monoclinic Ba$_{2}$Ca$_{3}$Bi$_{4}$ in P2$_{1}$/c | r2SCAN+rVV10 | energy above hull 0.0 meV/atom | cohesive energy 3.49 eV/atom | density 6.38 g/cm³ | formation energy with spin-orbit coupling -1.110 eV/atom
monoclinic ZrTeO$_{5}$ in C2/c | DFT (r2SCAN) | mean Bader charge (Zr) 2.75 e | mean Bader charge (Te) 3.57 e | mean Bader charge (O) -1.26 e
hexagonal BaAl$_{2}$ in P6/mmm | DFT (r2SCAN) | field gradient Vzz (Ba) -4.25 ×10²¹ V/m² | field gradient's asymmetry (Ba) 0.00 | quadrupole coupling size (Ba) 24.2 MHz | highest NQR line (Ba) 12.1 MHz | field gradient Vzz (Al) 1.86 ×10²¹ V/m² | field gradient's asymmetry (Al) 0.00
Ni2AuIn in Fm-3m | DFT (r2SCAN) | electrons per atom (filled shells, Ni 3d) 9.0 | band centre from the Fermi level (filled shells, Ni 3d) -1.39 eV | electrons per atom (filled shells, Au 5d) 9.6 | band centre from the Fermi level (filled shells, Au 5d) -5.06 eV | electrons per atom (filled shells, In 5s) 1.3 | band centre from the Fermi level (filled shells, In 5s) -6.58 eV